Computed values

| crystal | space group | case | method | remark | result |
|---|---|---|---|---|---|
| Ba2MgAs2 | Cmc21, no. 36 | Pr substituting for Ba (Pr_Ba), site at 0 0.04 0, multiplicity 4, Wyckoff letter a | r2SCAN+rVV10 with HSE06 band edges | 4f levels left out | transition level above valence band (+1/0) 1.44 eV; transition level below conduction band (+1/0) 0.02 eV |
| Y2MgSe4 spinel | - | Br substituting for Se (Br_Se) | HSE06 | - | transition level above valence band (+1/0) 2.13 eV; transition level below conduction band (+1/0) 0.04 eV |
| 1T-SSeSn | - | Tb atom occupying a Sn lattice site | HSE06 | further charges may be stable; 4f levels left out | transition level above valence band (+1/0) 0.12 eV; transition level below conduction band (+1/0) 1.50 eV; transition level above valence band (0/-1) 0.49 eV; transition level below conduction band (0/-1) 1.13 eV |
| ZnAlON | Pmc21, no. 26 | N vacancy (V_N) | HSE06 | further charges may be stable | transition level above valence band (+3/+1) 0.56 eV; transition level below conduction band (+3/+1) 2.88 eV; transition level above valence band (+1/0) 3.36 eV; transition level below conduction band (+1/0) 0.09 eV |